SrMgO2 in Pnma; r²SCAN; bulk modulus: 66 GPa
LiMgCuAl in F-43m, No. 216; r²SCAN; bulk modulus: 64 GPa
TlCuHf<sub>2</sub>Se<sub>5</sub> in Cmcm, No. 63; r2SCAN+rVV10; bulk modulus: 34 GPa
La<sub>2</sub>Al<sub>7</sub> in C2/m, No. 12; r²SCAN; bulk modulus: 71 GPa
Y<sub>4</sub>SnN<sub>3</sub> in P6<sub>3</sub>/mmc, No. 194; r2SCAN+rVV10; bulk modulus: 129 GPa
Ti2Sn in P-62m; r²SCAN; bulk modulus: 110 GPa
K<sub>2</sub>Gd<sub>2</sub>Sb<sub>2</sub>Se<sub>9</sub> in C2/m, No. 12; r2SCAN+rVV10; bulk modulus: 32 GPa
pyrochlore-type In<sub>2</sub>Si<sub>2</sub>O<sub>7</sub>; r²SCAN; bulk modulus: 263 GPa